Computed values

| Compound | Symmetry | Method | Result |
|---|---|---|---|
| Rb3KTh2Te6 | C2/m | r2SCAN+rVV10 | theoretical minimum direct band gap with spin-orbit coupling 1.38 eV |
| LiMgPtSn | No. 216 | r2SCAN | second-order elastic constant C11 126 GPa; second-order elastic constant C12 85.1 GPa; second-order elastic constant C44 75.6 GPa |
| ClEuO3Se | No. 62 | r2SCAN | largest sphere-integrated spin magnetic moment 5.95 μ_B; stabilization energy of the best altermagnetic state over the best competing magnetic state -21 meV per magnetic atom |
| Pd2Pt4Sb | No. 1 | r2SCAN | ħω_p 2.70 eV; RMS Fermi velocity 2.33 ×10⁵ m/s; λ × ρ_0 18.4 ×10⁻¹⁶ Ω m²; minimum unscreened plasma frequency 2.32 eV; ω_p,max 3.08 eV; product of bulk resistivity and mean free path (ρ_0λ) along the optimal axis 15.5 ×10⁻¹⁶ Ω m² |
| AlFe2Mn | No. 216 | r2SCAN | shear modulus 67.7 GPa; tensile modulus 177 GPa; Poisson's ratio 0.31; theoretical density 6.39 g/cm^3; hydrostatic bulk modulus 152 GPa; universal anisotropy index A^U 3.2 |
| Br6LiPa | No. 12 | r2SCAN+rVV10 | energy above the convex hull 0.0 meV/atom; cohesive energy of the solid 3.79 eV per atom; theoretical density 4.76 g/cm^3; formation enthalpy with spin-orbit coupling -1.632 eV per atom |
| GeIrMnMo | No. 216 | r2SCAN | Fermi-level density of states g(E_F) in the presence of SOC 0.33 per eV per atom |
| La3Cr2CmV2O12 | No. 25 | r2SCAN+U shifted to the HSE06 gap | refractive index at 589 nm for light polarized along a 2.38; RI at 589 nm (along b) 2.34; refractive index n_c at 589 nm 2.28 |